Q: What does r²SCAN give for 4H-SiC:N (P63mc, 0.781% of Si sites, [N] = 3.8×10²⁰ cm⁻³) (periodic array of neutral dopants, site beside 4 C (quasi-cubic), at the undoped r2SCAN lattice, site symmetry m, no spin-orbit coupling) (remark: not checked against measurements; another form is close in energy, and other methods may prefer it)?
A: The calculated mean energy of the majority-spin impurity band in the gap (above the valence band edge) is 0.95 eV, the calculated bottom of the majority-spin impurity band in the gap (above the valence band edge) is 0.83 eV, the calculated top of the majority-spin impurity band in the gap (above the valence band edge) is 1.02 eV, the filling of the majority-spin impurity band in the gap is 100 %, the share on N of the majority-spin impurity band in the gap is 35 % and the share on N's neighbors of the majority-spin impurity band in the gap is 31 %.

Q: What does TASK on r²SCAN geometries give for InAlP2 (P-4m2) with Sn on 12.5% of the Al sites (1.4×10²¹ cm⁻³) (ordered alloy, periodic array of neutral dopants, at the undoped r2SCAN lattice, no spin-orbit coupling) (remark: not checked against measurements; its carriers are neither clearly free nor bound)?
A: The calculated mean energy of the majority-spin impurity band in the gap (above the valence band edge) is 2.12 eV, the calculated bottom of the majority-spin impurity band in the gap (above the valence band edge) is 1.89 eV, the calculated top of the majority-spin impurity band in the gap (above the valence band edge) is 2.23 eV, the filling of the majority-spin impurity band in the gap is 99 %, the share on Sn of the majority-spin impurity band in the gap is 29 % and the share on Sn's neighbors of the majority-spin impurity band in the gap is 49 %.

Q: What does r²SCAN give for β-Ga2O3 (C2/m) with Re on 4.17% of the Ga sites (1.6×10²¹ cm⁻³) (periodic array of neutral dopants, site beside 6 O, at the undoped r2SCAN lattice, site symmetry m, no spin-orbit coupling) (remark: not checked against measurements; dopant states pin the Fermi level, so the carrier count is an estimate)?
A: The calculated mean energy of the majority-spin impurity band in the gap (above the valence band edge) is 2.46 eV, the calculated bottom of the majority-spin impurity band in the gap (above the valence band edge) is 2.27 eV, the calculated top of the majority-spin impurity band in the gap (above the valence band edge) is 2.64 eV, the filling of the majority-spin impurity band in the gap is 100 %, the share on Re of the majority-spin impurity band in the gap is 77 % and the share on Re's neighbors of the majority-spin impurity band in the gap is 14 %.